DFT results

| Formula | Theory | Remark | log10 of the forward rate constant in s⁻¹ at 200 °C, per site at unit coverages | log10 of the forward rate constant in s⁻¹ at 300 °C, per site at unit coverages | log10 of the forward rate constant in s⁻¹ at 400 °C, per site at unit coverages | log₁₀(k_−1/s⁻¹), reverse step, per site with θ = 1 for each reacting adsorbate, T = 300 °C |
|---|---|---|---|---|---|---|
| reaction CH₂C(O)CHCCHC* + O* → CHC(O)CHCCHC* + OH* on the Ru(0001) surface | harmonic transition-state theory on optB88-vdW//rev-vdW-DF2 | the same calculation in rev-vdW-DF2 missed its lab check on barriers | -7.2 | -3.6 | -1.1 | 4.8 |